Calculated properties

We ran r²SCAN on Mg3PdCu2 in P-3m1 and found that its mean Bader charge on magnesium atoms is 1.57 e, its mean Bader charge on palladium atoms is -2.02 e and its mean Bader charge on copper atoms is -1.34 e.
We ran r²SCAN on Cr2HfS4 in C2/m and found that its stiffness coefficient c44 is 18.2 GPa, its stiffness coefficient c55 is 50.7 GPa, its stiffness coefficient c66 is 49.5 GPa, its stiffness coefficient c15 is 0.0 GPa, its stiffness coefficient c25 is -0.5 GPa and its stiffness coefficient c35 is 19.9 GPa.
We ran r2SCAN+rVV10 on AlCl2F in Immm and found that its cell volume per atom is 18.0 Å³/atom.
When ScCu8In3 in R3m is calculated with r²SCAN, the Sc 3d electron count per atom (filled states) is 1.9, the EF-referenced center of mass of the occupied Sc 3d partial DOS is -2.36 eV, the Cu 3d electron count per atom (filled states) is 9.7, the EF-referenced center of mass of the occupied Cu 3d partial DOS is -3.13 eV, the In 5s electron count per atom (filled states) is 1.2 and the EF-referenced center of mass of the occupied In 5s partial DOS is -6.00 eV.